DFT results

Formula & System & Method & Remark & Out-of-plane polar cation-anion offset in cation plane 1 [Å] & Out-of-plane polar cation-anion offset in cation plane 2 [Å] & Out-of-plane polar cation-anion offset in cation plane 3 [Å] & Out-of-plane polar cation-anion offset in cation plane 4 [Å] & Out-of-plane polar cation-anion offset in cation plane 5 [Å] & Out-of-plane polar cation-anion offset in cation plane 6 [Å] \\
\hline
wurtzite GaN(0001) film sandwiched between N-terminated ZrN(111) electrodes under short-circuit conditions & 8 cation planes thick, rock-salt ZrN strained to fit the film, abrupt single-domain model, planes counted from the interface that the polarization points away from & r2SCAN+rVV10 & not checked against measurements & 0.64 & 0.66 & 0.65 & 0.65 & 0.65 & 0.65 \\
wurtzite-phase Al$_{0.67}$Sc$_{0.33}$N(0001) capacitor with NbO$_2$-terminated SrNbO$_3$(001) top and bottom electrodes shorted together & 8 cation planes thick, ordered alloy with zigzag chains of the rarer cation, cubic perovskite SrNbO3 strained to fit the film, abrupt single-domain model, polarity named as it started, planes counted from the interface that the polarization points away from & r2SCAN+rVV10 & not checked against measurements; the film didn't stay uniform, so its phase and any polarization are only the starting ones & 0.42 & 0.44 & 0.44 & 0.43 & 0.43 & 0.44 \\
shorted SrIrO$_3$(001)/PbTiO$_3$(001)/SrIrO$_3$(001) MFM stack (tetragonal P4mm ferroelectric, IrO$_2$ electrode termination) & 17 cation planes thick, ending in PbO, cubic perovskite SrIrO3 strained to fit the film, abrupt single-domain model, planes counted from the interface that the polarization points away from & r2SCAN+rVV10 & not checked against measurements & 0.34 & 0.26 & 0.36 & 0.28 & 0.36 & 0.28 \\
a shorted capacitor of wurtzite Al0.67Sc0.33N (0001) between Ti-ended TiN(111) electrodes & 8 cation planes thick, ordered alloy with zigzag chains of the rarer cation, rock-salt TiN strained to fit the film, abrupt single-domain model, with 1 N added for each outermost cation at its top interface, polarized away from the top interface, planes counted from the interface that the polarization points away from & r2SCAN+rVV10 & not checked against measurements; the electrode is strained by up to 5.6%; an electrode reconstructed & 0.48 & 0.48 & 0.49 & 0.49 & 0.49 & 0.49 \\
a shorted capacitor of tetragonal (P4mm) BaTiO3 (001) between Ir-ended IrAl(001) electrodes & 17 cation planes thick, ending in TiO2, CsCl-type IrAl strained to fit the film, abrupt single-domain model, planes counted from the interface that the polarization points away from & r2SCAN+rVV10 & not checked against measurements; the electrode is strained by up to 6.2% & 0.04 & 0.10 & 0.11 & 0.10 & 0.11 & 0.09 \\
a shorted capacitor of wurtzite AlN (0001) between MoSi2(110) electrodes & 8 cation planes thick, tetragonal MoSi2 strained to fit the film, abrupt single-domain model, polarized from bottom to top, with one N moved from the film's outermost layer into the electrode at the top interface, one per 75 Å², neutral cell, planes counted from the interface that the polarization points away from & r2SCAN+rVV10 & not checked against measurements; an electrode reconstructed & 0.56 & 0.58 & 0.58 & 0.58 & 0.58 & 0.58 \\
a shorted capacitor of wurtzite AlN (0001) between Si-ended NiSi2(001) electrodes & 8 cation planes thick, fluorite-type NiSi2 strained to fit the film, abrupt single-domain model, planes counted from the interface that the polarization points away from & r2SCAN+rVV10 & not checked against measurements; an electrode reconstructed & 0.58 & 0.60 & 0.60 & 0.60 & 0.60 & 0.60 \\
short-circuited Ti(0001)/wurtzite Al$_{0.67}$Sc$_{0.33}$N(0001)/Ti(0001) capacitor & 8 cation planes thick, ordered alloy with zigzag chains of the rarer cation, hcp Ti strained to fit the film, single domain, planes counted from the interface that the polarization points away from & r2SCAN+rVV10 & not checked against measurements; an electrode reconstructed; an interface reacted & 2.44 & 0.50 & 0.52 & 0.51 & 0.50 & 0.50 \\
tetragonal (P4mm) PbTiO$_3$(001) sandwiched between short-circuited V(001) electrodes & 16 cation planes thick, ending in TiO2 below and PbO above, bcc V strained to fit the film, abrupt single-domain model, polarized toward the top interface, planes counted from the interface that the polarization points away from & r2SCAN+rVV10 & not checked against measurements; the electrode is strained by up to 7.9% & 0.44 & 0.54 & 0.37 & 0.53 & 0.37 & 0.52 \\
shorted TiC/BaTiO$_3$/TiC ferroelectric capacitor (tetragonal P4mm film, all layers (001)-oriented) & 17 cation planes thick, ending in TiO2, rock-salt TiC strained to fit the film, abrupt single-domain model, planes counted from the interface that the polarization points away from & r2SCAN+rVV10 & not checked against measurements; the electrode is strained by up to 8.2% & 0.12 & 0.04 & 0.09 & 0.07 & 0.09 & 0.07 \\
a shorted capacitor of tetragonal (P4mm) PbTiO3 (001) between Pt(001) electrodes & 17 cation planes thick, ending in PbO, fcc Pt strained to fit the film, abrupt single-domain model, with La in place of all the outermost cations at its top interface, polarized toward the top interface, planes counted from the interface that the polarization points away from & r2SCAN+rVV10 & not checked against measurements & 0.34 & 0.18 & 0.26 & 0.21 & 0.26 & 0.21 \\
zero-bias MIM junction of FE Hf$_{0.5}$Zr$_{0.5}$O$_2$(111) (Pca2_1) with Ru(0001) on both sides & 6 cation planes thick, ordered alloy, at +2% biaxial strain, hcp Ru strained to fit the film, abrupt single-domain model, polarization counted from cubic fluorite, planes counted from the interface that the polarization points away from & r2SCAN+rVV10 & not checked against measurements & 0.13 & 0.17 & 0.16 & 0.16 & 0.16 & 0.21 \\
a shorted capacitor of wurtzite AlN (0001) between VN(110) electrodes & 8 cation planes thick, rock-salt VN strained to fit the film, abrupt single-domain model, planes counted from the interface that the polarization points away from & r2SCAN+rVV10 & not checked against measurements; the electrode is strained by up to 7.3%; an electrode reconstructed & 0.58 & 0.57 & 0.58 & 0.58 & 0.58 & 0.58 \\
FE ZrO$_2$(111) (Pca2_1) between (111)-oriented aluminum plates with no voltage across them & 6 cation planes thick, fcc Al strained to fit the film, abrupt single-domain model, polarization counted from cubic fluorite, planes counted from the interface that the polarization points away from & r2SCAN+rVV10 & not checked against measurements & 0.16 & 0.18 & 0.18 & 0.18 & 0.18 & 0.19 \\
a shorted capacitor of tetragonal (P4mm) KNbO3 (001) between SrO-ended SrVO3(001) electrodes & 17 cation planes thick, ending in NbO2, cubic perovskite SrVO3 strained to fit the film, abrupt single-domain model, planes counted from the interface that the polarization points away from & r2SCAN+rVV10 & not checked against measurements & 0.17 & 0.11 & 0.14 & 0.09 & 0.14 & 0.08 \\
slab of hexagonal wurtzite AlN(0001) in contact on both sides with the W-terminated surface of short-circuited WN(0001) electrodes & 8 cation planes thick, NiAs-type WN strained to fit the film, abrupt single-domain model, planes counted from the interface that the polarization points away from & r2SCAN+rVV10 & not checked against measurements & 0.60 & 0.60 & 0.60 & 0.60 & 0.60 & 0.60 \\
t-KNbO$_3$(001) (space group P4mm) between Ni-terminated NiAl(001) electrodes in short circuit & 17 cation planes thick, ending in KO, CsCl-type NiAl strained to fit the film, abrupt single-domain model, planes counted from the interface that the polarization points away from & r2SCAN+rVV10 & not checked against measurements & 0.34 & 0.05 & 0.09 & 0.10 & 0.06 & 0.10 \\
a shorted capacitor of wurtzite AlN (0001) between Al(111) electrodes & 8 cation planes thick, fcc Al strained to fit the film, abrupt single-domain model, polarized from bottom to top, with one N moved from the film's outermost layer into the electrode at the top interface, one per 58 Å², neutral cell, planes counted from the interface that the polarization points away from & r2SCAN+rVV10 & not checked against measurements; an electrode reconstructed & 0.58 & 0.59 & 0.59 & 0.59 & 0.59 & 0.59 \\
a shorted capacitor of wurtzite GaN (0001) between Re(0001) electrodes & 8 cation planes thick, hcp Re strained to fit the film, abrupt single-domain model, planes counted from the interface that the polarization points away from & r2SCAN+rVV10 & not checked against measurements & 0.68 & 0.65 & 0.65 & 0.65 & 0.65 & 0.65 \\
Ag(111)/w-AlN(0001)/Ag(111) capacitor in short circuit & 8 cation planes thick, fcc Ag strained to fit the film, abrupt single-domain model, planes counted from the interface that the polarization points away from & r2SCAN+rVV10 & not checked against measurements; the electrode is strained by up to 5.3%; an electrode reconstructed & 0.54 & 0.56 & 0.57 & 0.57 & 0.57 & 0.57 \\
shorted SrRuO$_3$(001)/PbTiO$_3$(001)/SrRuO$_3$(001) MFM stack (tetragonal P4mm ferroelectric, SrO electrode termination) & 9 cation planes thick, ending in TiO2, cubic perovskite SrRuO3 strained to fit the film, abrupt single-domain model, polarity named as it started, planes counted from the interface that the polarization points away from & r2SCAN+rVV10 & not checked against measurements; the film lost most of its polarization as it relaxed & 0.02 & 0.01 & 0.00 & 0.01 & 0.00 & 0.00 \\
a shorted capacitor of wurtzite AlN (0001) between Ti-ended TiN(111) electrodes & 8 cation planes thick, rock-salt TiN strained to fit the film, abrupt single-domain model, planes counted from the interface that the polarization points away from & r2SCAN+rVV10 & not checked against measurements & 0.58 & 0.59 & 0.59 & 0.59 & 0.59 & 0.59 \\
polar o-phase (Pca21) HfO$_2$ (111) layer between two grounded N-terminated VN (111) contacts & 6 cation planes thick, rock-salt VN strained to fit the film, abrupt single-domain model, polarization counted from cubic fluorite, planes counted from the interface that the polarization points away from & r2SCAN+rVV10 & not checked against measurements; the electrode is strained by up to 7.3%; an electrode reconstructed & 0.18 & 0.18 & 0.18 & 0.18 & 0.18 & 0.10 \\
t-PbTiO$_3$(001) (space group P4mm) between Co-terminated CoAl(001) electrodes in short circuit & 17 cation planes thick, ending in PbO, CsCl-type CoAl strained to fit the film, abrupt single-domain model, planes counted from the interface that the polarization points away from & r2SCAN+rVV10 & not checked against measurements & 0.46 & 0.26 & 0.43 & 0.30 & 0.41 & 0.31 \\
Pt(111)/w-Al$_{0.67}$Sc$_{0.33}$N(0001)/Pt(111) capacitor in short circuit & 8 cation planes thick, ordered alloy with zigzag chains of the rarer cation, fcc Pt strained to fit the film, abrupt single-domain model, with Al in place of all the outermost cations at its top interface, polarized toward the top interface, planes counted from the interface that the polarization points away from & r2SCAN+rVV10 & not checked against measurements & 0.44 & 0.51 & 0.51 & 0.51 & 0.50 & 0.49 \\
a shorted capacitor of wurtzite GaN (0001) between B-ended ZrB2(0001) electrodes & 8 cation planes thick, AlB2-type ZrB2 strained to fit the film, abrupt single-domain model, planes counted from the interface that the polarization points away from & r2SCAN+rVV10 & not checked against measurements & 0.65 & 0.66 & 0.65 & 0.65 & 0.65 & 0.65 \\
tetragonal (P4mm) BaTiO$_3$(001) sandwiched between short-circuited Cr(001) electrodes & 17 cation planes thick, ending in BaO, bcc Cr strained to fit the film, abrupt single-domain model, polarity named as it started, planes counted from the interface that the polarization points away from & r2SCAN+rVV10 & not checked against measurements; the film lost most of its polarization as it relaxed & 0.57 & 0.25 & 0.19 & 0.18 & 0.13 & 0.14 \\
a shorted capacitor of tetragonal (P4mm) BaTiO3 (001) between TiN(001) electrodes & 17 cation planes thick, ending in BaO, rock-salt TiN strained to fit the film, abrupt single-domain model, planes counted from the interface that the polarization points away from & r2SCAN+rVV10 & not checked against measurements; the electrode is strained by up to 6.1% & 0.61 & 0.27 & 0.23 & 0.21 & 0.17 & 0.17 \\
tetragonal (P4mm) KNbO$_3$(001) sandwiched between short-circuited Pd(001) electrodes & 17 cation planes thick, ending in NbO2, fcc Pd strained to fit the film, abrupt single-domain model, planes counted from the interface that the polarization points away from & r2SCAN+rVV10 & not checked against measurements & 0.06 & 0.09 & 0.13 & 0.09 & 0.13 & 0.08 \\
a shorted capacitor of wurtzite Al0.67Sc0.33N (0001) between Ir(111) electrodes & 8 cation planes thick, ordered alloy with zigzag chains of the rarer cation, fcc Ir strained to fit the film, abrupt single-domain model, planes counted from the interface that the polarization points away from & r2SCAN+rVV10 & not checked against measurements & 0.48 & 0.52 & 0.52 & 0.52 & 0.51 & 0.52 \\
short-circuited TiN(111)/Hf$_{0.5}$Zr$_{0.5}$O$_2$(001)/TiN(111) capacitor with a polar Pca2_1 film and Ti-terminated electrodes & 8 cation planes thick, ordered alloy, rock-salt TiN strained to fit the film, abrupt single-domain model, polarization counted from cubic fluorite, with 1/2 O added for each outermost cation at its top interface, polarized away from the top interface, planes counted from the interface that the polarization points away from & r2SCAN+rVV10 & not checked against measurements; the film became distorted at an interface & 0.23 & 0.26 & 0.27 & 0.27 & 0.27 & 0.27 \\
shorted SrRuO$_3$(001)/BaTiO$_3$(001)/SrRuO$_3$(001) MFM stack (tetragonal P4mm ferroelectric, SrO electrode termination) & 9 cation planes thick, ending in TiO2, cubic perovskite SrRuO3 strained to fit the film, abrupt single-domain model, polarity named as it started, planes counted from the interface that the polarization points away from & r2SCAN+rVV10 & not checked against measurements; the film lost most of its polarization as it relaxed & 0.03 & 0.00 & 0.01 & 0.01 & 0.01 & 0.01 \\